First-principles data

When the vapor-phase conversion of Ta(CH₃O)₅ and AlCl₃ into Ta(CH₃O)₄Cl and Al(CH₃O)Cl₂ by exchange of ligands is calculated with ωB97X-D3(BJ), the internuclear separation of the reacting Ta–O bond in the first reactant is 1.92 Å, the MBO(Ta–O) for the reacting bond in the first reactant is 1.05, the q(Ta) (Hirshfeld, reactant 1) is 0.87 e, the bond distance d(Al–Cl) (reactant 2, reacting bond) is 2.07 Å, the Al–Cl Mayer bond order in the second reactant (reacting bond) is 1.27 and the Al Hirshfeld charge (reactant 2) is 0.54 e.

We ran ωB97X-D3(BJ) on the reaction of Ta(CH$_{3}$O)$_{5}$ with HI to form Ta(CH$_{3}$O)$_{4}$I and CH$_{3}$OH in the gas phase and found that its internuclear separation of the reacting Ta–O bond in the first reactant is 1.92 Å, its MBO(Ta–O) for the reacting bond in the first reactant is 1.05, its q(Ta) (Hirshfeld, reactant 1) is 0.87 e, its bond distance d(H–I) (reactant 2, reacting bond) is 1.61 Å and its H–I Mayer bond order in the second reactant (reacting bond) is 0.99.